Task: estimate the HSE06 result for the polar Pca2₁ phase of Hf0.5Zr0.5O2 with 3.12 cat.% Al and F on 1.56% of anion sites (0 GPa, Zr16Hf15AlO63F quasirandom supercell, single configuration) (remark: not checked against measurements).
Answer: calculated energy band gap (counting any defect levels) 5.8 eV

Q: What does unimolecular rate theory on ωB97M(2)//PBE0-D3(BJ) give for gaseous SiCl3OC(CH3)(CHC(CH3)(O)) (N2 bath gas at 100 Pa, reactant at 10 Pa) (remark: the same calculation in ωB97M-V missed its lab check on main-group rates; faster routes may be missing)?
A: The log10 of the total unimolecular decomposition rate constant in s⁻¹ at 100 °C, one-step channels is -28.4, the log10 of the total unimolecular decomposition rate constant in s⁻¹ at 200 °C, one-step channels is -19.1, the log10 of the total unimolecular decomposition rate constant in s⁻¹ at 300 °C, one-step channels is -13.1, the log10 of the total unimolecular decomposition rate constant in s⁻¹ at 400 °C, one-step channels is -8.8 and the T at which k_uni,tot = 0.01 s⁻¹ (one-step decomposition) is 625 °C.

Task: estimate the r2SCAN result for a Zn atom (bonded to 3 O; to 4 O without the defect; 1.74 Å from the defect) at an O vacancy (charge 0; the missing O was bonded to 1 Ga and 3 Zn; nearest metals Ga at 1.4 Å, Zn at 1.7 Å, Zn at 2.0 Å, Zn at 2.2 Å and In at 2.9 Å) in amorphous 1:1:2 indium-gallium-zinc oxide (remark: not checked against measurements; a learned potential made the glass; with the core hole its sign may differ).
Answer: Zn 1s BE shift (initial state only) vs. mean Zn BE of the defect-free film 0.41 eV and initial-state contribution to the Zn 1s binding energy shift, referenced to the same atom with no defect present 0.72 eV

Q: What does ωB97X-D3(BJ) give for gaseous ZnEt(OEt)⁻ (doublet, anion of: ethoxo(ethyl)zinc) (remark: the ion is at best metastable)?
A: The E_ZPE is 3.597 eV.

Task: estimate the RPBE on r2SCAN+rVV10 geometries result for one Cr atom on a substrate-free 1H-MoTe2 single layer with an isolated Te vacancy in the upper atomic plane of Te (remark: the same calculation in r2SCAN+rVV10 missed its lab check).
Answer: binding energy at the most stable site, relative to the free atom (positive = bound) 2.51 eV, energy at the top of the pass-through barrier, relative to the atom far from the sheet 0.26 eV, energy at the global minimum site vs. adatom on the pristine sheet -1.85 eV and energy change from an adatom on the pristine sheet to the transition state for crossing the sheet 0.92 eV

Q: What does B3LYP-D4/C-PCM give for the first intermediate in the aqueous cleavage of the B-O bond of BF2-OSi(OH)3 (a cluster model of borosilicate glass) by acid hydrolysis with H3O⁺ (3 further explicit waters, etchant at 1 mol/L, associative path; at this point: adduct)?
A: The distance between the central B and the leaving O is 1.427 Å.

Task: estimate the PBEsol result for AlN (wurtzite), Ca content 16.7% and Si content 16.7% of cation sites ((0001)-oriented film at 0% biaxial strain, single Al32Ca8Si8N48 special quasirandom structure) (remark: not checked against measurements).
Answer: piezoelectrically stiffened longitudinal sound velocity along the c axis 9.49 km/s

Task: estimate the transition-state theory with Eckart tunneling on ωB97M-V//ωB97X-D3(BJ) result for the gas-phase silylation IrCl3 + SiH4 → Ir(SiH3)Cl2 + HCl (remark: not checked against measurements; in ωB97M-V at 300 °C it's limited by collisions, so only an upper bound; overstated, as the saddle lies below the reactants; strong spin-orbit coupling is left out).
Answer: log10 of the high-pressure-limit rate constant (cm³ molecule⁻¹ s⁻¹) at 100 °C -9.4, log10 of the high-pressure-limit rate constant (cm³ molecule⁻¹ s⁻¹) at 200 °C -9.4, log10 of the high-pressure-limit rate constant (cm³ molecule⁻¹ s⁻¹) at 300 °C -9.5 and log10 of the high-pressure-limit rate constant (cm³ molecule⁻¹ s⁻¹) at 400 °C -9.7